Computed values

At the r²SCAN level, neutral antisite In on the Pd sublattice (next to 4 In and 8 Pd) in HfPd<sub>6</sub>In [P4/mmm] (32-atom supercell, elemental reference states) shows a formation enthalpy of 0.0 eV.
At the MACE-MPA-0 (machine-learned potential) level, a neutral Ge vacancy (5-fold site) in Sr2MgIr4Ge3 [P-4m2] (30-atom cell, from the pure elements) shows a formation enthalpy of 3.5 eV.
According to rev-vdW-DF2, the (001) CaMg<sub>2</sub>Cu<sub>2</sub> surface [C2/m] (10.0 Å thick) has a near-Fermi-level density of states (DOS, window half-width ≈ 0.2 eV) of 0.441 states/eV per atom.
At the GGA-PBEsol level, a neutral Al-site vacancy (next to 4 As) in GaAl<sub>3</sub>PAs<sub>3</sub> [P3m1] (32 atoms per supercell) (remark: doubtful: the moment doesn't fit the electron count, so bands are partly filled on this k-mesh) shows a total magnetic moment per cell of 1.109 μB and a largest single-site spin moment (m<sub>max</sub>) of 0.190 μB.
At the HSE level, the (101) BrCl₂RbSr surface [P4/mbm, No. 127] (9.4 Å thick layer) shows an ionization potential of 7.5 eV.
At the GGA-PBEsol level, Pt<sub>6</sub>NiZn<sub>2</sub> [Fmmm] shows a mean atomic volume of 14 Å^3/atom.
According to r²SCAN+D3(BJ)-ATM, a neutral H interstitial in W3Mo [P4/mmm] (32-atom cell, from the pure elements) has a formation enthalpy of 0.8 eV.
At the vdW-DF2 level, Zn substituting for Al in LuAlB<sub>2</sub>O<sub>6</sub> [R-3] (substitution level 1/4) (remark: doubtful: it includes the strain energy of another functional's geometry) shows a substitutional energy of 6.4 eV.
According to OFR2, Zn3SSeTe [Imm2] has a computed E<sub>g</sub> (direct) of 1.187 eV.
At the HSE level, the (110) Ca<sub>4</sub>Au<sub>5</sub>In surface [P4/mmm] (7.6 Å thick) shows a work function φ of 3.1 eV.
According to r²SCAN+rVV10, Te substituting for Br in BeCu<sub>2</sub>Br<sub>4</sub> [I-42m] (substitution level 1/20) has a total magnetic moment per cell of 1 μB and a largest single-site spin moment (m<sub>max</sub>) of 0.229 μB.
According to LDA, a neutral Mg vacancy in Mg3Zn4O7 [R3] (28-atom cell, from the pure elements) (remark: doubtful: it includes the strain energy of another functional's geometry) has a formation enthalpy of 8.7 eV.
According to HSE, a neutral Al vacancy in La2Ru2Al [Immm] (35-atom cell) has a near-Fermi-level density of states (DOS, window half-width ≈ 0.4 eV) of 0.452 states/eV per atom.
According to MACE-MPA-0 (machine-learned potential), WMoGeSi<sub>3</sub> [Cmcm] has a mean atomic volume of 14 Å^3/atom.
At the r²SCAN level, a (100)-oriented film of Pd<sub>2</sub>ZnIn<sub>2</sub> (thickness t ≈ 10 Å (ordered-cell indices), Sn substitution at the outermost In sites) shows a work function φ of 4.6 eV.
At the PBEsol+DMFT level, Ru substituting for Ge in Fe3Ge [Pm-3m] (1 in 8) shows a largest persistent d-electron local moment in the paramagnet of 1.765 μB and a max. d-shell μ<sub>inst</sub> of 2.314 μB.